Computed values

At the SevenNet-0 (machine-learned potential) level, cubic PtBa₄ in No. 221 shows an energy of formation of -0.40 eV per atom.
According to r2SCAN, monoclinic ordered Al₀.₂₅Ga₀.₇₅O in No. 5 has an energy of formation of -1.94 eV per atom.
According to PET-MAD-S 1.6 (machine-learned potential), In7N2P4As in R3m (-2.25% uniaxial strain along [11-20]) has a lowest optical phonon at the zone centre (negative if imaginary) of 27.65 cm⁻¹.
According to SevenNet-l3i5 (machine-learned potential), tetragonal ZnAg₅Sr in No. 119 has a volume of 20.5 Å³ per atom.